First-principles data

Zn3CdS4 (P-43m) / Stillinger-Weber (force field) / volume per atom 21 Å^3/atom
(10-10)-oriented 2H-GaP surface, film 6.6 angstroms in thickness / HSE06@PBE / VBM depth below vacuum 5.7 eV [experimental value: GaP (F-43m): ionisation energy = 6.01 eV]
CdZnTe2 (R3m), neutral Zn vacancy, 28-atom supercell, elemental reference states / r²SCAN / formation energy E_f 2.7 eV
GeSn2N4 (P21/m), (010) surface, 8.3 Å film / vdW-DF-cx (remark: doubtful: it includes the strain energy of another functional's geometry) / surface formation energy 1.7 J m-2
(11-20)-oriented InGaPSb surface (R3m), film 6.4 angstroms in thickness / PET-MAD-S 1.6 (machine-learned potential) / surface formation energy 0.4 J m-2
NbSi5C6 (P3m1), neutral Si vacancy (site 5 of 5), 48-atom supercell, elemental reference states / SevenNet-0 (machine-learned potential) / formation energy E_f 7.2 eV
WMoSeTe3 (Cm), neutral Te vacancy (site 6 of 6), 24-atom cell / LDA (remark: doubtful) / total magnetization of the cell 0.168 μB / max. atomic spin moment ms 0.054 μB
LaYAl2O6 (R32) / r²SCAN (remark: doubtful) / directionally averaged hole effective mass (harmonic mean) 1.016 m_e